Calculated properties

crystal; symmetry; system; functional; remark; result; measured
In5Ga3P8; Cm; Zn substituting for In (site 3 of 5), 1 in 15; HSE06; -; theoretical highest occupied to lowest unoccupied eigenvalue gap 0.000 eV; -
Ni1 O8 Re2; #164; neutral O vacancy defect (1-fold site), 33-site supercell, all Δμ = 0 relative to the elemental phases; r²SCAN+rVV10; doubtful; formation energy 3.89 eV; -
Hg4 Se4 Te1 Zn1; #44; (100) surface, film 8.6 angstroms in thickness; SCAN+rVV10; -; IP 5.48 eV; -
Br1 H8 I1 N2; #99; -; rev-vdW-DF2; -; bulk modulus B0 13 GPa; -
Al3 Cu1 Ge2 In2 Mg1; #38; -; PBEsol; -; heat of formation -0.03 eV atom⁻¹; -
Hf1 O8 Si1 Ti2; #10; neutral O vacancy defect (next to 2 Hf and 1 Ti), 48-site supercell; HSE06; -; "theoretical largest energy gap near the Fermi level 2.206 eV; net spin magnetization integrated over the cell 0.000 Bohr magnetons; largest local magnetic moment (spin contribution) 0.437 Bohr magnetons"; -
Cl6 Ir1 K2 Na1; #87; -; HSE06; -; "theoretical largest energy gap near the Fermi level 3.287 eV; theoretical highest occupied to lowest unoccupied eigenvalue gap 3.287 eV"; -
Ti3Ru; Cmcm; -; r²SCAN+rVV10+SOC; -; density of states within about 0.2 eV of the Fermi energy 0.879 states/eV per atom; -
Ga1 La6 Sb2; #189; (10-10) surface, film 7.4 angstroms in thickness; r2SCAN; -; density of states within about 0.2 eV of the Fermi energy 1.665 states/eV per atom; -
As2 B2 Ga1 Sb1; #44; (100) surface, film 5.3 angstroms in thickness; mBEEF; -; work function 5.23 eV; -
La2NiGa10; I4/mmm; -; r2SCAN; -; "a 4.344 Å; lattice parameter c 26.09 Å; ρ 6.975 g/cm^3; nearest-neighbor distance averaged over all atoms 2.612 Å; minimum nearest-neighbour distance 2.441 Å"; a = 4.292, c = 26.41 Å (Ce2NiGa10 type)
ordered Sc0.5Al0.5N; #156; Ge-for-Al substitution (site 1 of 2), on 1 of 8 sublattice sites; SevenNet-0 (machine-learned potential); -; substitutional energy 2.28 eV; -
Cu4 La3 Zn7; #12; neutral Zn vacancy defect (next to 3 Cu and 5 Zn), 28-site supercell, all Δμ = 0 relative to the elemental phases; HSE06; doubtful: it includes the strain energy of another functional's geometry; formation energy 1.38 eV; -
Y2Pt6P; C2/m; -; optB88-vdW; doubtful: it includes the strain energy of another functional's geometry; heat of formation -0.99 eV atom⁻¹; -
Al1 Mo1 W2; #40; Nb-for-Mo substitution, on 1 of 8 sublattice sites; LDA; doubtful: it includes the strain energy of another functional's geometry; substitutional energy -0.07 eV; -
Ge1 In1 Na1; #216; neutral Ge vacancy defect, 24-site supercell; r2SCAN; -; density of states within about 0.4 eV of the Fermi energy 0.131 states/eV per atom; -